Calculated properties

compound  symmetry  system  functional  remark  result
VSe₅  -  two-dimensional (2D) nanosheet  DFT-r2SCAN  -  lattice parameter along the a axis 3.585 Å; unit-cell edge length b 12.05 Å; thickness t measured between outermost atomic centres 4.842 Å
ordered Li₂RhAl₀.₂₅Ga₀.₇₅  P4̄3m, cubic  -  DFT-r2SCAN  -  lattice parameter along the a axis 5.944 Å
K₂MoO₂S₂ (potassium dithiomolybdate)  C2/c, monoclinic  -  DFT-r2SCAN  -  lattice parameter along the a axis 11.24 Å; unit-cell edge length b 7.087 Å; lattice parameter c 9.738 Å
tiemannite (mercury selenide)  -  point defect Li_Hg, x_Li = 25%  DFT-r2SCAN  -  lattice parameter along the a axis 6.052 Å; average bond length at the dopant site (4 nearest neighbors) 2.528 Å; relative change in mean atomic volume -6.657 %
BaScAuSe3  Cmcm  Pb substituting for Ba, 1 in 6  DFT-r2SCAN  -  lattice parameter along the a axis 4.105 Å; unit-cell edge length b 14.08 Å; lattice parameter c 10.49 Å; average bond length at the dopant site (10 nearest neighbors) 3.383 Å; relative change in mean atomic volume -0.850 %
Ca₃ScAu₄  P4/mmm, tetragonal  point defect Ag_Au (14-fold site), 1 out of 16  DFT-r2SCAN  doubtful: the k-mesh, or the interpolation on it, may be too coarse  lattice parameter along the a axis 3.537 Å; lattice parameter c 14.32 Å
MgSc₂Br₆  C2/m, monoclinic  -  r2SCAN+D3(BJ)  -  lattice parameter along the a axis 14.42 Å; unit-cell edge length b 3.751 Å; lattice parameter c 9.183 Å; theoretical density 4.145 g/cm3; average nearest-neighbor distance 2.669 Å; lattice parameter β (conventional cell) 106.7 °
Sr₄AuN₂I  R3̄m, rhombohedral  point defect Te_I, 1 out of 4  DFT-r2SCAN  -  lattice parameter along the a axis 3.960 Å; lattice parameter c 45.24 Å; average bond length at the dopant site (6 nearest neighbors) 3.379 Å; relative change in mean atomic volume -0.294 %